Within r²SCAN+D3(BJ), CuAlS2 (space group P42/m) is found to have a computed minimum direct band gap of 3.357 eV. Experimentally, CuAlS2 (chalcopyrite, I-42d) has a band gap of 3.5 eV (direct). Within HSE06+D3(BJ), orthorhombic ZrSe3 (zirconium triselenide) (space group Cmcm, #63) (-2% biaxial strain in the (010) plane) is found to have a computed VBM–CBM gap of 0.70 eV. When unstrained ZrSe3 (ZrSe3 type, P21/m) is measured, the optical gap is 1.2 eV (optical absorption). tetragonal Ga2Ir2Ca (space group P4/mbm, #127) was studied in r2SCAN, where its E_form equals -0.60 eV/atom. rhombohedral SnRaF6 (space group R-3, #148) was studied in HSE06, where its computed VBM–CBM gap equals 7.51 eV.